Computed values

| formula | system | theory | remark | net spin moment (charge state +1) [μB] | length of the H atom's shortest bond, to O (charge state +1) [Å] | intrinsic atomic orbital (IAO) charge of the H atom (charge state +1) [e] |
|---|---|---|---|---|---|---|
| interstitial H near the amorphous-SiO2-on-amorphous-InGaZnO4 interface (model 2) | amorphous SiO2 layer, 1.5 Å away from interface 1, bonded to 1 oxygen atom(s) when the charge is +1 and 1 when it is -1 | HSE06 | one site in one model; its depth differs with its charge | 0.00 | 0.970 | 0.39 |